Simulation summary

Within PBEsol+DMFT, 2H-MoTe2 (P63/mmc, No. 194) (-0.5% uniaxial strain along [11-20]) is found to have a maximum PM-phase persistent d-shell moment of 0.000 Bohr magnetons and a maximum equal-time d-shell moment of 1.786 Bohr magnetons.

PdNb2 (I4/mcm, No. 140) (-2.4% biaxial strain in the (001) plane) was studied in PBEsol+DMFT, where its maximum PM-phase persistent d-shell moment equals 0.165 Bohr magnetons, its maximum equal-time d-shell moment equals 1.766 Bohr magnetons and its mass enhancement factor equals 1.143.

IrTi (Cmcm, No. 63) (on the lattice of VIr) was studied in PBEsol+DMFT, where its maximum PM-phase persistent d-shell moment equals 0.186 Bohr magnetons, its maximum equal-time d-shell moment equals 1.597 Bohr magnetons and its mass enhancement factor equals 1.134.

VNi2Pd (P4/mmm) was studied in PBEsol+DMFT, where its maximum PM-phase persistent d-shell moment equals 1.258 Bohr magnetons, its maximum equal-time d-shell moment equals 2.222 Bohr magnetons and its mass enhancement factor equals 2.014.